We ran a mean-field microkinetic model on rev-vdW-DF2 (worse than guessing on published processes) on thermal ALD of Rh on Rh(111) from Rh(C2H4)2(acac), then CH3CH2I, then H2 (doses: 10 Pa for 2 s then 100 Pa for 10 s then 100 Pa for 10 s, with 5 s purges, acac: acetylacetonate) (remark: this model missed its lab check; the model has no sink for the precursor's carbon, so any that stays limits growth; by-products leave only because the model's crowding weakens their binding; self-limited growth) and found that its net growth per cycle (GPC) of Rh at 200 °C is 1.4 atoms/nm², its net growth per cycle (GPC) of Rh at 300 °C is 2.0 atoms/nm² and its net growth per cycle (GPC) of Rh at 400 °C is 2.4 atoms/nm².